aqueous cleavage of the Si-C bond of Si(OH)3-CH=CH2 (a cluster model of a low-k film, as made or after a plasma) by OH⁻, 3 additional explicit water molecules, 1 M etchant, associative mechanism | PBE0-D3(BJ)/SMD//B3LYP-D4 (remark: this method missed its lab check) | Gibbs free energy of association of the separated reactants into the reactant complex at 25 °C: -10.2 kJ/mol | ΔG_TS1 relative to the sum of the isolated reactants (Si–O bond making, T = 25 °C): 52.3 kJ/mol | relative Gibbs energy of the intermediate adduct (25 °C, separated reactants taken as zero): 34.1 kJ/mol | ΔG‡(TS2) with respect to the separated reactants for Si–C scission with H transfer at 25 °C: 104.5 kJ/mol | relative Gibbs energy of the post-reaction complex (25 °C, separated reactants as zero): -93.4 kJ/mol
HF2⁻-mediated Ge–Si bond scission in the SiGe model cluster Ge(SiH3)3-SiH3 in water, direct mechanism with no adduct intermediate, 3 additional explicit waters, etchant concentration 1 mol/L | LC-ωPBE-D3(BJ)/SMD//B3LYP-D4 (remark: this method missed its lab check; ωB97M-V's barriers for Ge and SiGe are far above those from measured etch rates) | free energy of activation ΔG_act (25 °C, max. rise from reactants or any prior minimum): 194.5 kJ/mol | log10 k (Eyring, per bond, k in s⁻¹, 25 °C, 1 M etchant): -21.3
H-covered Si(110) surface, band of the bend of SiH bonded to Ge and two Si (2 modes per cell) at the reacting site after the step H* + H* → H2(g) (at two bonded surface atoms (Si-H and Ge-H)), simulation cell of 1.3 nm² | r²SCAN+rVV10 (remark: the product may have lower forms) | lowest harmonic frequency in the band: 615 cm^-1 | max. harmonic freq. in the band: 636 cm^-1
amorphous Al2O3 with 7.2 OH per nm², Si atom (in C3H9Si; bonded to 3 C, and to O of the surface) of reacted SiMe3Cl (split into C3H9Si (on O) and Cl (with no bond to the surface)), coverage 0.90 per nm² | r²SCAN ΔSCF on r²SCAN+rVV10 geometries (remark: its lab check passed, but had no case like this; one small patch, and a learned potential made the glass; the surface is metastable, as it has a lower form; other products may be lower) | Si 2p3/2 core-electron binding energy (CEBE) from the adsorbate-free substrate's vacuum level on a scale anchored to one measured line: 105.68 eV
cleavage of the CHF2OCH2–H bond in gas-phase CHF2OCH3, parent molecule: difluoromethyl methyl ether | B2GP-PLYP-D3(BJ)//ωB97X-D3(BJ) (remark: not checked against measurements) | dissociation energy at 0 K: 4.16 eV
AlN (wurtzite), Mg content 25% and Ta content 12.5% of cation sites, ε = -1% (biaxial), (0001) film, Al30Mg12Ta6N48 SQS supercell, collective wurtzite-to-wurtzite inversion via the layered-hexagonal geometry | HSE06 on r²SCAN+rVV10 geometries | theoretical E_g (at the transition state): 1.6 eV
C2H2/Mo(110) adsorption system | RPBE//rev-vdW-DF2 (remark: the same calculation in rev-vdW-DF2 missed its lab check on binding energies) | free energy of adsorption with harmonic vibrational contributions at 200 °C and 10 Pa: -2.17 eV | free energy of adsorption with harmonic vibrational contributions at 300 °C and 10 Pa: -1.91 eV | free energy of adsorption with harmonic vibrational contributions at 400 °C and 10 Pa: -1.65 eV
germanium (100) surface in the 2×1 reconstruction with one hydrogen atom bonded to each dimer atom, Cl atom (in ClMoO2; bonded to Mo) of the adsorbed product of the step Ge-H* + MoO2Cl2 → Ge-MoO2Cl* + HCl, at a coverage of 0.78/nm² | r²SCAN+rVV10 (remark: the product may have lower forms) | Cl–Mo bond length: 2.27 Å | Δz above the uppermost heavy atom of the adsorbate-free surface: 2.4 Å
4H-silicon carbide (space group P6_3mc, No. 186), Nb_Si, Si(k) site, total magnetization 1 μ_B (q = 0) and 2 μ_B (q = -1) | HSE06 | mass-weighted displacement ΔQ between charge states 0 and -1: 1.43 amu^½ Å | maximum atomic displacement between charge states 0 and -1: 0.13 Å
Ru(cyclo[C(C(CH3)2)CHCHC(CH3)CHCH]) adsorbed on Ru(10-11) | optB88-vdW//rev-vdW-DF2 (remark: the same calculation in rev-vdW-DF2 missed its lab check) | formation energy relative to Ru(s), CH4(g) and H2(g): 6.78 eV
low-density a-InGaZnO4 (ρ = 4.75 g/cm³), O atom (bonded to 3 In and 1 Ga; 3.02 Å from the defect) at interstitial H (charge +1; as a hydroxyl; nearest metals Zn at 2.5 Å, Ga at 2.6 Å, Zn at 2.6 Å, In at 2.6 Å and In at 2.8 Å) | r2SCAN (remark: such values missed their lab check; a learned potential made the glass) | ¹⁷O quadrupole coupling constant (C_Q): -3.10 MHz | η (EFG): 0.67
freestanding (101)-oriented Hf0.5Zr0.5O2 thin film 8 cation layers thick, cut from the ferroelectric orthorhombic Pca2_1 phase, [001] polar axis, Hf and Zr on alternating atomic planes, H2O adsorbed on both surfaces at 5 per 37 Å² each | LDA on r²SCAN+rVV10 geometries (remark: not checked against measurements; includes the effect of the field from its faces' net charge) | slab energy in excess of the bulk crystal and free H2O at 0 K, divided by the total area of both surfaces: -1.319 J m⁻² | E − E_ref (ref.: bulk monoclinic P21/c with isolated H2O at 0 K): -335.6 meV per cation
non-crystalline Ga-Zn oxide of metal composition Ga:Zn = 2:1, metal with the most spin at an O vacancy holding one H (charge 0; with one electron trapped on metals) | LAK on r²SCAN geometries (remark: not checked against measurements; a learned potential made the glass; the isotropic part lacks core polarization; such forms are almost never the stable ones; some sites may ionize in a larger cell) | isotropic ⁶⁹Ga hyperfine coupling (mean over 13 sites where that is Ga): 2269 MHz | isotropic ⁶⁹Ga hyperfine coupling (lowest of 13 sites where that is Ga): 1044 MHz | isotropic ⁶⁹Ga hyperfine coupling (highest of 13 sites where that is Ga): 3894 MHz | scatter (1σ) of the isotropic ⁶⁹Ga hyperfine coupling (over 13 sites where that is Ga): 988 MHz
bare Cu(111) versus amorphous SiO2 with 4.1 OH per nm², initial uptake of tris(dimethylamino)silane after the inhibitor (dimethylamino)trimethylsilane (100 Pa; a full layer wherever it stays), precursor at 10 Pa | transition-state theory on optB88-vdW//r²SCAN+rVV10 (no better than guessing on published processes) (remark: r2SCAN+rVV10 missed its lab check on sticking probabilities; first steps on ideal surfaces, not a film's selectivity; one patch of a glass that a learned potential made; the slab has a lower form; this approach missed its lab check on selectivity; uptake on Cu(111) may be too high; uptake on SiO2 is rough) | log10[uptake rate on Cu(111) / uptake rate on SiO2] at 150 °C: 24.8 | log10[uptake rate on Cu(111) / uptake rate on SiO2] at 250 °C: 21.0
gas-phase reaction GaH2(NH2) → GaH(NH2) + H | a collision-limit estimate on ωB97M(2)//PBE0-D3(BJ) (remark: not checked against measurements) | log10 of an upper bound on the high-pressure rate constant in s⁻¹ at 200 °C: -20.9 | log10 of an upper bound on the high-pressure rate constant in s⁻¹ at 300 °C: -14.2 | log10 of an upper bound on the high-pressure rate constant in s⁻¹ at 400 °C: -9.6
second transition state in the aqueous cleavage of the Si-H bond of Si(OH)-H on an edge of a ten-atom cage cut from silicon and capped with H, as on a (100) face (a cluster model of silicon) by water, 3 further explicit waters, in pure water, associative path; at this point: Si-H breaks and 2 H transfers | ωB97M-V/SMD//B3LYP-D4 | Si-H WBO (bond to leaving group): 0.44 | net atomic charge of the silicon centre from intrinsic atomic orbitals: 1.00 e | partial charge on the leaving hydrogen from intrinsic atomic orbital analysis: -0.30 e
RhSi (rhodium silicide) (space group Pnma, No. 62), (102) surface, outer planes as cut: Si/Rh/Si/Rh at depths of 0.0/0.1/0.4/0.9 Å, axes: 5.6 × 3.1 × 6.4 Å | RPBE//rev-vdW-DF2 (remark: not checked against measurements) | work function: 4.7 eV
Li2PdAl (space group F-43m, No. 216) | r2SCAN (remark: not checked against measurements) | Sharvin conductance per unit area through the (001) plane: 0.936 ×10¹⁵ S/m² | Sharvin conductance per unit area through the (110) plane: 0.887 ×10¹⁵ S/m² | Sharvin conductance per unit area through the (111) plane: 0.906 ×10¹⁵ S/m² | average Sharvin conductance per unit area over all plane orientations: 0.909 ×10¹⁵ S/m²
gas-phase reaction Hf(CH3O)3Cp + Si(OH)(NH2)3 → Hf(OSi(NH2)3)(CH3O)2Cp + CH3OH, second reactant: a molecular model of a silanol on nitride; surface modeled: silicon nitride | transition-state theory with Eckart tunneling on PW6B95-D3(BJ)//ωB97X-D3(BJ) (remark: not checked against measurements; overstated, as the saddle lies below the reactants) | decadic logarithm of the reaction rate constant in cm³ per molecule per second at 100 °C in the high-pressure limit: -14.1 | decadic logarithm of the reaction rate constant in cm³ per molecule per second at 200 °C in the high-pressure limit: -14.8 | decadic logarithm of the reaction rate constant in cm³ per molecule per second at 300 °C in the high-pressure limit: -15.2 | decadic logarithm of the reaction rate constant in cm³ per molecule per second at 400 °C in the high-pressure limit: -15.5
Me3SiCl/Ni(111) (clean surface), 1.20 intact molecules per nm² | rev-vdW-DF2 (remark: the same calculation in r2SCAN+rVV10 missed its lab check) | adsorption energy (negative if bound): -0.57 eV
a free-standing (111) film of 2 cation layers cut from non-polar orthorhombic (Pbcn) HfO2, indexed on a 4.9 × 5.7 × 5.2 Å cell, bare | r²SCAN+rVV10 (remark: not checked against measurements) | mean d(M–O_2c) at the surface: 1.97 Å | average Bader charge of surface O_2c: -1.26 e | mean d(M–O_3c) at the surface: 2.12 Å | average Bader charge of surface O_3c: -1.34 e
CH3Cl adsorbed on Ni-terminated δ-Ni2Si(100) (axes b < a < c) | rev-vdW-DF2 | shortest Cl–Ni bond length between adsorbate and surface: 2.27 Å | d_max(C-H) within the adsorbate: 1.10 Å | C–Cl bond length in the adsorbate: 1.81 Å
the gas-phase reaction [Mo(OH)5]2 → 2 Mo(OH)5 | r²SCAN-D4//PBE0-D3(BJ) (remark: not checked against measurements; a ground state's spin is unsure) | dissociation enthalpy ΔH at 298 K: 78.7 kJ/mol
amorphous SiO2 with 4.1 OH per nm², etch step (*O)SiF3 + HCl(g) → *OH + SiClF3(g) (HCl breaking the last Si-O back bond; once the site has reacted with 2 HF), at a site where one Si atom starts bonded to F at 1.56, F at 1.57, F at 1.57, O at 1.60 Å, 1.45 nm² cell | HSE06-D3(BJ)//r²SCAN+rVV10 (remark: r2SCAN+rVV10 missed its lab check on barriers; one patch of a glass that a learned potential made; one site of one small amorphous model; the surface is metastable, as it has a lower form) | intrinsic activation energy (relative to the adsorbed reactant): 1.34 eV | transition state energy with respect to the separated reactants: 0.93 eV | reverse activation energy from the adsorbed products: 0.85 eV